Computed values

- gas-phase reaction Zr(hmds)(OMe)3 → Zr(OMe)3 + hmds, hmds: bis(trimethylsilyl)amido: PBE0-D3(BJ) (remark: not checked against measurements) bond dissociation enthalpy (BDE) at 298 K 434.6 kJ mol⁻¹, reaction entropy at 298 K and 1 bar 224 J/(mol K)
- gas-phase reaction InCl3(NCMe) → InCl3 + MeCN, NCMe: acetonitrile: CCSD(T)//PBE0-D3(BJ) bond dissociation enthalpy (BDE) at 298 K 87.5 kJ mol⁻¹
- gas-phase reaction InMe2(SiH3) → InMe2 + SiH3: CCSD(T)//PBE0-D3(BJ) (remark: not checked against measurements) bond dissociation enthalpy (BDE) at 298 K 259.4 kJ mol⁻¹
- gas-phase reaction SnH3(tBu) → SnH3 + tBu: ωB97M-V//PBE0-D3(BJ) bond dissociation enthalpy (BDE) at 298 K 244.4 kJ mol⁻¹, ΔG (298 K, 1 bar) 189 kJ mol⁻¹, ΔG (500 K, 1 bar) 152 kJ mol⁻¹, ΔG (700 K, 1 bar) 115 kJ mol⁻¹
- gas-phase reaction SiF3(StBu) → SiF3 + StBu: ωB97M(2)//PBE0-D3(BJ) (remark: not checked against measurements) bond dissociation enthalpy (BDE) at 298 K 395.7 kJ mol⁻¹
- gas-phase reaction GeCl(OiPr)3 → GeCl(OiPr)2 + OiPr: ωB97M(2)//PBE0-D3(BJ) (remark: not checked against measurements) bond dissociation enthalpy (BDE) at 298 K 391.1 kJ mol⁻¹
- gas-phase reaction GeCl2(OH)2 → GeCl2(OH) + OH: ωB97M-V//PBE0-D3(BJ) (remark: not checked against measurements) bond dissociation enthalpy (BDE) at 298 K 411.4 kJ mol⁻¹, ΔG (298 K, 1 bar) 363 kJ mol⁻¹, ΔG (500 K, 1 bar) 330 kJ mol⁻¹, ΔG (700 K, 1 bar) 297 kJ mol⁻¹
- gas-phase reaction SnH3Me → SnH3 + Me: ωB97M-V//PBE0-D3(BJ) bond dissociation enthalpy (BDE) at 298 K 288.4 kJ mol⁻¹, ΔG (298 K, 1 bar) 243 kJ mol⁻¹, ΔG (500 K, 1 bar) 212 kJ mol⁻¹, ΔG (700 K, 1 bar) 182 kJ mol⁻¹
- gas-phase reaction InCl(NH2)2 → InCl(NH2) + NH2: ωB97M(2)//PBE0-D3(BJ) (remark: not checked against measurements) bond dissociation enthalpy (BDE) at 298 K 301.6 kJ mol⁻¹
- the gas-phase reaction Ru(C6H6)(chd) → Ru(C6H6) + chd, chd: 1,3-cyclohexadiene: PBE0-D3(BJ) (remark: not checked against measurements) bond dissociation enthalpy (BDE) at 298 K 341.3 kJ mol⁻¹, reaction entropy at 298 K and 1 bar 197 J/(mol K)
- gas-phase reaction GeCl3 → GeCl2 + Cl: CCSD(T)//PBE0-D3(BJ) bond dissociation enthalpy (BDE) at 298 K 174.3 kJ mol⁻¹
- gas-phase reaction Ti(SiH3)(NMe2)3 → Ti(SiH3)(NMe2)2 + NMe2: ωB97M-V//PBE0-D3(BJ) (remark: not checked against measurements; unsure, as CCSD(T) disagrees) bond dissociation enthalpy (BDE) at 298 K 339.7 kJ mol⁻¹, ΔG (298 K, 1 bar) 273 kJ mol⁻¹, ΔG (500 K, 1 bar) 229 kJ mol⁻¹, ΔG (700 K, 1 bar) 186 kJ mol⁻¹
- the gas-phase reaction Ti(vinyl)(OMe)3 → Ti(OMe)3 + vinyl: CCSD(T)//PBE0-D3(BJ) (remark: not checked against measurements) bond dissociation enthalpy (BDE) at 298 K 278.1 kJ mol⁻¹
- gas-phase reaction IrCp(cod) → Ir(cod) + Cp, cod: 1,5-cyclooctadiene: r²SCAN-D4//PBE0-D3(BJ) (remark: not checked against measurements) bond dissociation enthalpy (BDE) at 298 K 451.7 kJ mol⁻¹
- gas-phase reaction FeCpMe(CO)2 → FeCpMe(CO) + CO: CCSD(T)//PBE0-D3(BJ) (remark: a large T1 diagnostic) bond dissociation enthalpy (BDE) at 298 K 171.1 kJ mol⁻¹
- gas-phase reaction Ag(hfac)(NMe3) → Ag(hfac) + NMe3, hfac: hexafluoroacetylacetonato: r²SCAN-D4//PBE0-D3(BJ) (remark: not checked against measurements) bond dissociation enthalpy (BDE) at 298 K 124.9 kJ mol⁻¹
- gas-phase reaction Ni(CO)4 → Ni(CO)3 + CO: ωB97M-V//PBE0-D3(BJ) (remark: this method missed its lab check; unsure, as CCSD(T) disagrees) bond dissociation enthalpy (BDE) at 298 K 95.4 kJ mol⁻¹, ΔG (298 K, 1 bar) 48 kJ mol⁻¹, ΔG (500 K, 1 bar) 14 kJ mol⁻¹, ΔG (700 K, 1 bar) -19 kJ mol⁻¹
- the gas-phase reaction TeEt2 → TeEt + Et: ωB97M-V//PBE0-D3(BJ) bond dissociation enthalpy (BDE) at 298 K 210.4 kJ mol⁻¹, ΔG (298 K, 1 bar) 154 kJ mol⁻¹, ΔG (500 K, 1 bar) 115 kJ mol⁻¹, ΔG (700 K, 1 bar) 76 kJ mol⁻¹
- the gas-phase reaction PbMe4 → PbMe3 + Me: ωB97M-V//PBE0-D3(BJ) bond dissociation enthalpy (BDE) at 298 K 240.5 kJ mol⁻¹, ΔG (298 K, 1 bar) 191 kJ mol⁻¹, ΔG (500 K, 1 bar) 156 kJ mol⁻¹, ΔG (700 K, 1 bar) 121 kJ mol⁻¹
- gas-phase reaction PMe2(OH) → PMe2 + OH: r²SCAN-D4//PBE0-D3(BJ) (remark: not checked against measurements) bond dissociation enthalpy (BDE) at 298 K 384.7 kJ mol⁻¹
- gas-phase reaction ZrEt(OMe)3 → Zr(OMe)3 + Et: CCSD(T)//PBE0-D3(BJ) (remark: not checked against measurements) bond dissociation enthalpy (BDE) at 298 K 275.0 kJ mol⁻¹
- gas-phase reaction In(NMe2)(OiPr)2 → In(NMe2)(OiPr) + OiPr: CCSD(T)//PBE0-D3(BJ) (remark: not checked against measurements) bond dissociation enthalpy (BDE) at 298 K 312.4 kJ mol⁻¹
- gas-phase reaction Sn(iPr-amd)2 → Sn(iPr-amd) + iPr-amd, iPr-amd: N,N'-diisopropylacetamidinato: ωB97M(2)//PBE0-D3(BJ) (remark: not checked against measurements) bond dissociation enthalpy (BDE) at 298 K 312.1 kJ mol⁻¹
- gas-phase reaction SnF4(py) → SnF4 + pyridine, py: pyridine: ωB97M-V//PBE0-D3(BJ) (remark: not checked against measurements) bond dissociation enthalpy (BDE) at 298 K 124.5 kJ mol⁻¹, ΔG (298 K, 1 bar) 79 kJ mol⁻¹, ΔG (500 K, 1 bar) 46 kJ mol⁻¹, ΔG (700 K, 1 bar) 14 kJ mol⁻¹
- gas-phase reaction LaCp3(CO) → LaCp3 + CO: CCSD(T)//PBE0-D3(BJ) (remark: not checked against measurements) bond dissociation enthalpy (BDE) at 298 K 38.1 kJ mol⁻¹
- the gas-phase reaction FeCl → Fe + Cl: r²SCAN-D4//PBE0-D3(BJ) (remark: a ground state's spin is unsure) bond dissociation enthalpy (BDE) at 298 K 370.2 kJ mol⁻¹
- the gas-phase reaction Ge(NMe2)3(OH) → Ge(NMe2)3 + OH: CCSD(T)//PBE0-D3(BJ) (remark: not checked against measurements) bond dissociation enthalpy (BDE) at 298 K 435.3 kJ mol⁻¹
- gas-phase reaction MoO2Cl2(NHMe2) → MoO2Cl2 + HNMe2: CCSD(T)//PBE0-D3(BJ) bond dissociation enthalpy (BDE) at 298 K 99.4 kJ mol⁻¹
- gas-phase reaction Zr(CH2Ph)(NMe2)3 → Zr(NMe2)3 + CH2Ph: PBE0-D3(BJ) (remark: not checked against measurements) bond dissociation enthalpy (BDE) at 298 K 267.3 kJ mol⁻¹, reaction entropy at 298 K and 1 bar 190 J/(mol K)
- gas-phase reaction InCl2(iPr-amd) → InCl2 + iPr-amd, iPr-amd: N,N'-diisopropylacetamidinato: ωB97M(2)//PBE0-D3(BJ) (remark: not checked against measurements) bond dissociation enthalpy (BDE) at 298 K 367.6 kJ mol⁻¹
- gas-phase reaction WCl2 → WCl + Cl: CCSD(T)//PBE0-D3(BJ) (remark: a ground state's spin is unsure) bond dissociation enthalpy (BDE) at 298 K 433.4 kJ mol⁻¹
- gas-phase reaction InMe2(CH2SiMe3) → InMe2 + CH2SiMe3: PBE0-D3(BJ) (remark: not checked against measurements) bond dissociation enthalpy (BDE) at 298 K 262.9 kJ mol⁻¹, reaction entropy at 298 K and 1 bar 189 J/(mol K)